DFT results

Zn<sub>2</sub>V<sub>2</sub>SiO<sub>7</sub> in P-42<sub>1</sub>m, #113; r²SCAN; largest spin moment on one atom: 1.800 μB
BaMn<sub>3</sub>Cr<sub>4</sub>O<sub>12</sub> in Im-3, #204; r²SCAN; largest spin moment on one atom: 3.830 μB
CaCr<sub>2</sub>Si<sub>2</sub>O<sub>8</sub> in P-3c1, #165; PBE+U; largest spin moment on one atom: 2.880 μB
Cr<sub>3</sub>NiP<sub>4</sub>O<sub>16</sub> in Pm, #6; PBE+U; largest spin moment on one atom: 2.920 μB
TlCr<sub>3</sub>TaO<sub>9</sub> in P-6c2, #188; PBE+U; largest spin moment on one atom: 2.070 μB
O3-NaCrO<sub>2</sub>; GGA-PBE (remark: not the ground state); largest spin moment on one atom: 2.426 μB
Eu<sub>2</sub>Rh<sub>3</sub>Pb<sub>5</sub> in Cmc2<sub>1</sub>, #36; PBE+U; largest spin moment on one atom: 6.740 μB
BaCdNi<sub>4</sub>O<sub>8</sub> in Imm2, #44; r²SCAN; largest spin moment on one atom: 1.730 μB